DFT results

## clean Co(0001), surface Co atom (bonded to 9 Co, and to C of the adsorbate; 0.1 Å above the adsorbate-free surface's top heavy atom; one of 3 alike) beside reacted ZnMe2 (split into CH3Zn (on Co) and CH3 (on Co)), surface coverage 1.19 nm⁻²
PBEsol ΔSCF on r²SCAN+rVV10 geometries results
remark: its lab check passed, but had no case like this; its calibration, in a metal, may not carry over; other products may be lower; about the mean of a spin-split line
binding energy of the Co 2p3/2 photoemission line (zero at the Fermi level, calibrated using one measured line): 778.21 eV